Computed values

The (10-11) surface of ReAu11Bi6Sb12Te6 [P-3] was studied in r2SCAN meta-GGA, where its surface formation energy equals 0.38 J m⁻². Within r2SCAN meta-GGA, the (100) CoAlGeO5 surface [No. 2] (spin-unpolarized) (remark: may be polar) is found to have a surface formation energy of 2.15 J m⁻². the (001) Na2SrGeSb2(PO4)6 surface [No. 12] was studied in r2SCAN meta-GGA, where its surface formation energy equals 1.38 J m⁻². the (011) K15Ga7Al8O27(NH)(OH)F3 surface [No. 1] was studied in r2SCAN meta-GGA (remark: may be polar), where its surface formation energy equals 0.86 J m⁻². The (100) surface of La5ThW2O13Cl5 [P-1] was studied in r²SCAN+rVV10, where its surface formation energy equals 0.62 J m⁻². the (021) Os2GeSi2 surface [No. 60] was studied in r2SCAN meta-GGA, where its surface formation energy equals 1.98 J m⁻². Within r2SCAN meta-GGA, the (103) LuCo2B2 surface [No. 139] (spin-unpolarized) is found to have a surface formation energy of 2.30 J m⁻². The (115) surface of RhPt5Cu2Al2 [Amm2] was studied in r2SCAN meta-GGA, where its surface formation energy equals 1.75 J m⁻². Within r²SCAN+rVV10, the (031) surface of Cu2SnTe3 [Imm2] is found to have a surface formation energy of 0.44 J m⁻². the (170) ScWB3 surface [No. 63] was studied in r2SCAN meta-GGA, where its surface formation energy equals 2.74 J m⁻². Within r2SCAN meta-GGA, the (10-10) surface of Zr6O2N [P-31m] is found to have a surface formation energy of 1.80 J m⁻². Within r2SCAN meta-GGA, the (211) surface of Th4Ru3 [I-43d] is found to have a surface formation energy of 1.25 J m⁻².